First-principles data

DFT (r2SCAN) run on CaYCo4Ge4 in P4/mmm finished: average volume of calcium atoms by Bader partitioning = 13.0 Å³, average volume of yttrium atoms by Bader partitioning = 15.0 Å³, average volume of cobalt atoms by Bader partitioning = 13.9 Å³, average volume of germanium atoms by Bader partitioning = 18.8 Å³
r2SCAN+rVV10 run on Be2PtBr8 in C2/m finished: average volume of beryllium atoms by Bader partitioning = 2.1 Å³, average volume of platinum atoms by Bader partitioning = 16.4 Å³, average volume of bromine atoms by Bader partitioning = 33.9 Å³
DFT (r2SCAN) run on Pd2SrAsP in I4/mmm, no. 139 finished: average volume of strontium atoms by Bader partitioning = 17.8 Å³, average volume of palladium atoms by Bader partitioning = 19.3 Å³, average volume of arsenic atoms by Bader partitioning = 21.3 Å³, average volume of phosphorus atoms by Bader partitioning = 18.1 Å³
DFT (r2SCAN) run on Al2Ni9W in P4/mmm, no. 123 finished: average volume of tungsten atoms by Bader partitioning = 13.1 Å³, average volume of nickel atoms by Bader partitioning = 12.3 Å³, average volume of aluminum atoms by Bader partitioning = 5.2 Å³
DFT (r2SCAN) run on titanium(IV) oxide(B) finished: average volume of titanium atoms by Bader partitioning = 7.1 Å³, average volume of oxygen atoms by Bader partitioning = 14.1 Å³
r2SCAN+rVV10 run on ScSr3Sb3 in P21/c, no. 14 finished: average volume of strontium atoms by Bader partitioning = 22.2 Å³, average volume of scandium atoms by Bader partitioning = 13.2 Å³, average volume of antimony atoms by Bader partitioning = 57.1 Å³
DFT (r2SCAN) run on Al4PtIrBa2 in Amm2, no. 38 finished: average volume of barium atoms by Bader partitioning = 29.1 Å³, average volume of iridium atoms by Bader partitioning = 40.9 Å³, average volume of platinum atoms by Bader partitioning = 39.0 Å³, average volume of aluminum atoms by Bader partitioning = 14.0 Å³
DFT (r2SCAN) run on AuRh2Mg3Y3 in P-62m, no. 189 finished: average volume of yttrium atoms by Bader partitioning = 16.8 Å³, average volume of magnesium atoms by Bader partitioning = 7.5 Å³, average volume of rhodium atoms by Bader partitioning = 37.8 Å³, average volume of gold atoms by Bader partitioning = 42.5 Å³
DFT (r2SCAN) run on In3AuBa3Ge2 in P-62m, no. 189 finished: average volume of barium atoms by Bader partitioning = 27.5 Å³, average volume of gold atoms by Bader partitioning = 30.7 Å³, average volume of indium atoms by Bader partitioning = 28.1 Å³, average volume of germanium atoms by Bader partitioning = 33.0 Å³
DFT (r2SCAN) run on MoNb2Zr in P4/mmm, no. 123 finished: average volume of zirconium atoms by Bader partitioning = 17.4 Å³, average volume of niobium atoms by Bader partitioning = 18.9 Å³, average volume of molybdenum atoms by Bader partitioning = 18.9 Å³
DFT (r2SCAN) run on In2Ca3N4 in C2/c, no. 15 finished: average volume of calcium atoms by Bader partitioning = 12.7 Å³, average volume of indium atoms by Bader partitioning = 15.6 Å³, average volume of nitrogen atoms by Bader partitioning = 17.9 Å³
DFT (r2SCAN) run on Os2Ca2O7 in C2, no. 5 finished: average volume of calcium atoms by Bader partitioning = 12.0 Å³, average volume of osmium atoms by Bader partitioning = 10.7 Å³, average volume of oxygen atoms by Bader partitioning = 12.8 Å³
DFT (r2SCAN) run on aluminium antimonate in Cmmm, no. 65 finished: average volume of aluminum atoms by Bader partitioning = 3.3 Å³, average volume of antimony atoms by Bader partitioning = 8.7 Å³, average volume of oxygen atoms by Bader partitioning = 12.3 Å³
r2SCAN+rVV10 run on VCrS4 in C2, no. 5 finished: average volume of chromium atoms by Bader partitioning = 9.0 Å³, average volume of vanadium atoms by Bader partitioning = 8.6 Å³, average volume of sulfur atoms by Bader partitioning = 23.4 Å³
DFT (r2SCAN) run on Y4GePS2 in P2/m, no. 10 finished: average volume of yttrium atoms by Bader partitioning = 15.5 Å³, average volume of germanium atoms by Bader partitioning = 32.6 Å³, average volume of phosphorus atoms by Bader partitioning = 30.7 Å³, average volume of sulfur atoms by Bader partitioning = 28.8 Å³
DFT (r2SCAN) run on La4Au in I4/mmm finished: average volume of lanthanum atoms by Bader partitioning = 34.1 Å³, average volume of gold atoms by Bader partitioning = 33.3 Å³
DFT (r2SCAN) run on Zr2P2O12Se in Cc, no. 9 finished: average volume of zirconium atoms by Bader partitioning = 10.1 Å³, average volume of phosphorus atoms by Bader partitioning = 2.8 Å³, average volume of selenium atoms by Bader partitioning = 8.1 Å³, average volume of oxygen atoms by Bader partitioning = 17.3 Å³
r2SCAN+U run on Mn2FeV3P6O24 in P1, no. 1 finished: average volume of manganese atoms by Bader partitioning = 11.5 Å³, average volume of iron atoms by Bader partitioning = 7.5 Å³, average volume of vanadium atoms by Bader partitioning = 7.1 Å³, average volume of phosphorus atoms by Bader partitioning = 2.8 Å³, average volume of oxygen atoms by Bader partitioning = 15.2 Å³
DFT (r2SCAN) run on Zn2Na2O3 in P21/c, no. 14 finished: average volume of sodium atoms by Bader partitioning = 8.7 Å³, average volume of zinc atoms by Bader partitioning = 11.5 Å³, average volume of oxygen atoms by Bader partitioning = 16.1 Å³
DFT (r2SCAN) run on Sn4Zr3Sb2 in C2, no. 5 finished: average volume of zirconium atoms by Bader partitioning = 16.6 Å³, average volume of tin atoms by Bader partitioning = 25.2 Å³, average volume of antimony atoms by Bader partitioning = 27.2 Å³
DFT (r2SCAN) run on Nb2BAs in P63/mmc finished: average volume of niobium atoms by Bader partitioning = 13.2 Å³, average volume of boron atoms by Bader partitioning = 12.9 Å³, average volume of arsenic atoms by Bader partitioning = 20.3 Å³
DFT (r2SCAN) run on Rh3MgSr2As4 in P-4m2, no. 115 finished: average volume of strontium atoms by Bader partitioning = 18.0 Å³, average volume of magnesium atoms by Bader partitioning = 6.2 Å³, average volume of rhodium atoms by Bader partitioning = 20.8 Å³, average volume of arsenic atoms by Bader partitioning = 23.0 Å³
DFT (r2SCAN) run on thulium orthovanadate in I41/amd, no. 141 finished: average volume of thulium atoms by Bader partitioning = 11.8 Å³, average volume of vanadium atoms by Bader partitioning = 7.4 Å³, average volume of oxygen atoms by Bader partitioning = 14.4 Å³
DFT (r2SCAN) run on Sn2InSc3 in C2/c, no. 15 finished: average volume of scandium atoms by Bader partitioning = 13.3 Å³, average volume of indium atoms by Bader partitioning = 30.9 Å³, average volume of tin atoms by Bader partitioning = 33.0 Å³
r2SCAN+rVV10 run on C16H14F6N4O6S2Te2 in P-1, no. 2 finished: average volume of fluorine atoms by Bader partitioning = 14.6 Å³
DFT (r2SCAN) run on Ni2AmGeP in I4mm, no. 107 finished: average volume of americium atoms by Bader partitioning = 19.5 Å³, average volume of nickel atoms by Bader partitioning = 12.3 Å³, average volume of germanium atoms by Bader partitioning = 16.5 Å³, average volume of phosphorus atoms by Bader partitioning = 16.9 Å³
DFT (r2SCAN) run on Hf3BSe3 in P21/m finished: average volume of hafnium atoms by Bader partitioning = 13.3 Å³, average volume of boron atoms by Bader partitioning = 17.5 Å³, average volume of selenium atoms by Bader partitioning = 27.8 Å³
DFT (r2SCAN) run on Al2Ni5Si in Pbam, no. 55 finished: average volume of nickel atoms by Bader partitioning = 13.5 Å³, average volume of aluminum atoms by Bader partitioning = 5.1 Å³, average volume of silicon atoms by Bader partitioning = 11.2 Å³
DFT (r2SCAN) run on In7Ag5Ba in Imm2, no. 44 finished: average volume of barium atoms by Bader partitioning = 26.8 Å³, average volume of silver atoms by Bader partitioning = 20.8 Å³, average volume of indium atoms by Bader partitioning = 23.6 Å³
DFT (r2SCAN) run on PuHgAgO5 in C2/c, no. 15 finished: average volume of silver atoms by Bader partitioning = 19.4 Å³, average volume of mercury atoms by Bader partitioning = 24.7 Å³, average volume of plutonium atoms by Bader partitioning = 13.3 Å³, average volume of oxygen atoms by Bader partitioning = 14.5 Å³
DFT (r2SCAN) run on Pt2Ni2Ti3As4 in Pm, no. 6 finished: average volume of titanium atoms by Bader partitioning = 10.1 Å³, average volume of nickel atoms by Bader partitioning = 12.3 Å³, average volume of platinum atoms by Bader partitioning = 20.2 Å³, average volume of arsenic atoms by Bader partitioning = 19.1 Å³
r2SCAN+U run on Fe2ZnCuBa2F14 in C2/c, no. 15 finished: average volume of barium atoms by Bader partitioning = 22.9 Å³, average volume of copper atoms by Bader partitioning = 9.0 Å³, average volume of zinc atoms by Bader partitioning = 9.2 Å³, average volume of iron atoms by Bader partitioning = 7.2 Å³, average volume of fluorine atoms by Bader partitioning = 13.2 Å³